compound, space group, system, experiment, functional, result
HfTiRu2O8, P2/m, -, -, PBEsol, V/N 10.9 Å³/atom
Ge₂Bi₂Te₅, "Cm, #8", (010) plane strained biaxially by +2%, "unstrained Ge2Bi2Te5 (trigonal, P-3m1): density = 7.28 g/cm³ (87 K, from X-ray cell)", PBE, lattice parameter along the a axis 14.10 Å; lattice constant b 6.183 Å; lattice parameter c 9.957 Å; mass per unit volume 6.366 g cm⁻³; mean nearest-neighbour (NN) spacing 2.876 Å; shortest Bi nearest-neighbour distance 2.952 Å
β-tridymite silica, "P6₃/mmc, #194", (112̄0) plane strained biaxially by -1%, "unstrained SiO2 (α-tridymite (hexagonal), P63/mmc): a = 5, c = 8.26 Å (high-temperature hexagonal form); unstrained SiO2 (β-tridymite, P63/mmc): density = 2.25 g/cm³", PBE, lattice parameter along the a axis 5.280 Å; lattice parameter c 8.573 Å; mass per unit volume 1.909 g cm⁻³; mean nearest-neighbour (NN) spacing 1.618 Å; shortest Si nearest-neighbour distance 1.615 Å; distance from silicon to the furthest atom in its first coordination sphere 1.622 Å
Sc₃TaO₇, "C222₁, #20", -, -, PBE, harmonic mean of the directional hole effective masses 1.979 m₀
GeSi7, P-43m, -, -, PET-MAD-S 1.6 (machine-learned potential), lowest zone-centre optic mode frequency (negative when imaginary) 135.9 cm^-1
CoPt₂Ni, "Pmmm, #47", (001) plane strained biaxially by -3%, -, SevenNet-l3i5 (machine-learned potential), V/N 13.0 Å³/atom
Li2CaMgP2O8, P-3, -, -, revPBE+D3(BJ), electron effective mass m* 0.51 m₀
MgCdZnS₃, "P3m1, #156", -, -, MACE-MPA-0 (machine-learned potential), E_form -0.79 eV per atom
WTi2VO8, C222, -, -, PBEsol, lattice parameter along the a axis 5.467 Å; lattice constant b 9.126 Å; lattice parameter c 5.470 Å; mass per unit volume 5.580 g cm⁻³; mean nearest-neighbour (NN) spacing 1.920 Å; shortest V nearest-neighbour distance 1.971 Å
D019 Ti₃Sn, "P6₃/mmc, #194", -, -, PET-OMat-S (machine-learned potential), E_form -0.31 eV per atom
Pb₂CGe, "P3m1, #156", -, -, PET-MAD-S 1.6 (machine-learned potential), Voigt–Reuss–Hill shear modulus 23.28 GPa; Young's modulus (Voigt–Reuss–Hill average) 61.21 GPa; single-crystal elastic constant C11 82.95 GPa; single-crystal elastic constant C12 39.68 GPa; single-crystal elastic constant C13 37.21 GPa; single-crystal elastic constant C33 102.5 GPa
Ga4TeSe3, P2/m, +1.5% biaxial strain in the (001) plane, -, PBE+D3(BJ), V/N 26.5 Å³/atom
Ba2LaFe3O9, P-3m1, -, -, PET-OMat-S (machine-learned potential), V/N 12.7 Å³/atom
Ga₂AlSbAs₂, "Imm2, #44", -, -, MACE-MPA-0 (machine-learned potential), Voigt–Reuss–Hill shear modulus 28.40 GPa; Young's modulus (Voigt–Reuss–Hill average) 73.07 GPa
InGaAl₂O₆, "Cm, #8", -, -, PBEsol, electron effective mass m* 0.29 m₀
In₃Ga₅Se₈, -, "2D sheet, under an in-plane biaxial strain of -2%", -, PBE, harmonic mean of the directional hole effective masses 7.468 m₀; E_strain 6.543 meV atom⁻¹; mean normal membrane stress (tension positive) -1.644 N/m